compound, space group, case, theory, remark, result
Ca2O6TiV, #12, "neutral Vac_{Ca}, cell size N_atoms = 40", DFT-PBEsol, -, average DOS within approximately ±0.4 eV of the Fermi level 0.253 states/eV per atom; spin polarization near the Fermi level 26.38 %; net magnetic moment of the simulation cell (spin only) 1.254 Bohr magnetons; maximum site-projected spin moment 0.231 Bohr magnetons
ordered Mg0.2Zn0.8Pt(1 1 0), #123, 8.1 Å thick, r2SCAN+SOC, -, average DOS within approximately ±0.2 eV of the Fermi level 0.361 states/eV per atom
ZrSn3S8, P2/m, -, HSE06+D3(BJ), doubtful: it includes the strain energy of another functional's geometry, formation enthalpy -0.86 eV atom⁻¹
FeLiO6Pb2, #146, "neutral Pb_{Fe}, 40 atoms per supercell, pure elements as reference", DFT-r2SCAN, -, defect formation enthalpy ΔHf 2.20 eV